Computed values

With PBEsol, we obtain for interstitial iron diffusion in rutile SnO2 (#136) (path: the lowest for long-range travel along one line, charge +3) (remark: the supercell may bias an open shell's anisotropy; not checked against measurements) a ∂Em/∂ε_biax in the (001) plane, tensile strain positive of -27 meV/% and a dE_m/dε (uniaxial stress ∥ [100], tensile ε > 0) of -5 meV/%.
With r²SCAN, we obtain for interstitial iron diffusion in hafnon (HfSiO4) (path: the lowest for long-range travel along one line, charge 0) (remark: the supercell may bias an open shell's anisotropy; not checked against measurements) a ∂Em/∂ε_biax in the (001) plane, tensile strain positive of -38 meV/%, a (∂Em/∂ε)_min over orientations, uniaxial stress along [100], tension positive of -26 meV/% and a maximum strain derivative of the migration barrier over orientations, uniaxial stress along [100] (tensile strain positive) of -11 meV/%.